HfSnSeS3, sheet; revPBE; hole effective mass (harmonic mean over directions) 0.436 m₀
ZnSiO3 (Cm, #8); rigid-ion Morse (force field) (remark: without LO-TO splitting); top zone-centre optical mode 961 cm^-1
TlInP2 (R3m), +2% biaxial strain in the (11-20) plane; PBE+D3; computed band gap 0.00 eV
CeTi2Ga2Sb (P4mm), at 2 GPa; DFT-PBEsol; near-Fermi-level density of states (DOS, window half-width ≈ 0.2 eV) 1.579 states/eV per atom; spin polarization near the Fermi level 42.11 %; highest spin moment of any atom 0.573 μB
Al2InYN4 (P2/m, #10); GW (G₀W₀@PBE); computed smallest direct gap 2.262 eV
NbScBa2O6 (P4/mmm, #123); DFT-PBE (remark: doubtful); hole effective mass (harmonic mean over directions) 1.657 m₀
zinc blende InSb; DFT-PBE; bulk modulus 37 GPa; vs experiment: bulk modulus 47.4 GPa (zincblende)
siderite (FeCO3) (R-3c); DFT (LDA); near-Fermi-level density of states (DOS, window half-width ≈ 0.2 eV) 1.020 states/eV per atom; spin polarization near the Fermi level -100 %; highest spin moment of any atom 3.566 μB; vs experiment: ordered moment 5 μB (calcite type, for Fe, neutron diffraction)
In3Cu4ScO8 (C2/m, #12), -1.6% isotropic strain within the (001) plane; DFT-PBE; mean atomic volume 13.7 A^3/atom
Ni2La3Ge3 (Cmcm, #63); DFT-PBE; lattice constant a 4.271 Å; lattice parameter b 11.20 Å; lattice parameter c 14.76 Å
Pb2HfTiO6 (Fm-3m); RPBE; computed band gap 2.47 eV
SbVS4 (P-6m2, #187); PBE+D3(BJ); computed band gap 0.00 eV
Ga3InP2As2 (Pmm2, #25), +1% isotropic strain within the (001) plane; PBE0@PBE; computed smallest direct gap 2.058 eV
Re2S3Te (P3m1), on the lattice of W2S3Te; PBE+D3(BJ); magnetic moment 0.08 μB/atom
SrHfCO (R3m), -1.6% biaxial strain in the (0001) plane; HSE06@PBE; computed smallest direct gap 1.669 eV
Cd2SeS (Pmn21, #31), +1% isotropic strain within the (001) plane; DFT-PBE; lattice constant a 4.331 Å; lattice parameter b 8.675 Å; lattice parameter c 5.971 Å; D_calc 4.972 g/cm^3; mean NN distance 2.602 Å; distance from selenium to the closest atom in its first coordination shell 2.675 Å
WTaHfC (P-6m2, #187); PW91; mean atomic volume 15.4 A^3/atom
Ni3PdSi4 (Pmc21, #26); PBE+rVV10L (remark: doubtful: it includes the strain energy of another functional's geometry); enthalpy of formation -0.51 eV per atom
Zn3CdSeSTe2 (Cm, #8); DFT-PBE; lattice constant a 8.529 Å; lattice parameter b 8.470 Å; lattice parameter c 5.983 Å; D_calc 5.185 g/cm^3; mean NN distance 2.513 Å; β angle of the conventional unit cell 90.18 deg
Eu3STe2 (P-3m1, #164); DFT-PBE; magnetic moment 3.50 μB/atom
HfZr (P-6m2), +2% biaxial strain in the (0001) plane; DFT-PBE; frequency of the lowest Γ-point optical mode (negative values denote imaginary frequencies) 83.11 cm^-1
SnHf3S8 (I-42m, #121); DFT (LDA); computed band gap 0.93 eV
Al2Cu (P-3m1), +1% uniaxial strain along [1-100]; PET-MAD-S 1.6 (machine-learned potential) (remark: without LO-TO splitting); top zone-centre optical mode 350 cm^-1
NbTa4C5 (R-3m, #166), ε_biax = -1.5% in the (0001) plane, all other strains zero; PET-MAD-S 1.6 (machine-learned potential); E_strain 8.817 meV atom⁻¹; average in-plane stress (tensile positive) -8.739 GPa